Calculated properties

r2SCAN ΔSCF on r2SCAN+rVV10 geometries predicts that a C atom (in C4H10AlO; bonded to 3 H and Al) of reacted AlMe2(OiPr) (split into C4H10AlClO (with Cl from the slab, with no bond to the surface) and CH3 (on Si)) on Si(100)-(2×1), with one Cl on each dimer atom (coverage 0.85 per nm²) (remark: its lab check passed, but had no case like this; other products may be lower) has a C 1s core-level binding energy (CLBE, from the surface's pre-adsorption vacuum level, aligned to one measured peak) of 288.99 eV.

DD-PBE0 on HSE06 geometries gives Sn replacing Si in Si₂N₂O (Cmc2₁) (charge -1, spin 1/2, about C1 symmetry, nucleus: Si with 1 O at 1.64 Å and 3 N at 1.66 to 1.72 Å, 3.09 Å from the atom with the most spin) (remark: this charge is never the stable one; the isotropic part lacks core polarization) a ²⁹Si a_iso of 6.59 MHz and a b(²⁹Si) (A∥ = a + 2b) of -0.86 MHz.

HSE06+rVV10 on r2SCAN+rVV10 geometries gives lone Pd atom on a free-standing 1H-MoS₂ sheet, one layer thick, with Nb substituting for one Mo (remark: the same calculation in r2SCAN+rVV10 missed its lab check) a binding energy at the most stable site, relative to the free atom (positive = bound) of 2.62 eV, a penetration transition-state energy vs. free atom of 2.27 eV, an energy of the lowest-energy site referenced to the adatom on the pristine sheet of -0.47 eV and a transition-state energy for passing through the sheet, relative to an adatom on the pristine sheet of 4.42 eV.

scalar-relativistic PBE0 gives a two-atom system of uncharged Te and Ta in free space (ΔE = E_pair − ΣE_atom, lowest electronic state identified) (remark: not checked against measurements) an interaction energy ΔE_int at 0.4 Å of 8273.2 eV, an interaction energy ΔE_int at 0.45 Å of 5704.4 eV, an interaction energy ΔE_int at 0.5 Å of 4062.0 eV, an interaction energy ΔE_int at 0.6 Å of 2212.1 eV, an interaction energy ΔE_int at 0.7 Å of 1264.1 eV and an interaction energy ΔE_int at 0.8 Å of 745.3 eV.